Compound  Case  Theory  Remark  Transferred electron density Δn (bottom layer → top layer) [×10¹² cm⁻²]
bilayer MoSSe with the Se–Se interface (S–Mo–Se/Se–Mo–S) and AbA BcB stacking  ε_xx = ε_yy = +4%, atomic planes listed from the bottom, A/B/C for anions and a/b/c for cations  r2SCAN+rVV10  not checked against measurements  1.55